Calculated properties

crystal	case	method	remark	energy of reaction of the pristine film with H2O, per charge pair formed on its faces (negative if exothermic) [eV]
Pca2_1 HfO2 (011) slab in vacuum (8 cation layers)	polar axis c, with 1 × (OH⁻ added on the positive face and H⁺ added on the negative face) per 37 Å² cell	one-shot HSE06 on r2SCAN+rVV10 orbitals and geometries	not checked against measurements; the bare film is only metastable	-2.773